Calculations on monoclinic ScCs2SbTe4 in P2/m with HSE06 hybrid DFT yield a calculated direct band gap of 1.73 eV.
Calculations on β-nickel oxalate with r2SCAN+U yield a calculated direct band gap of 3.95 eV.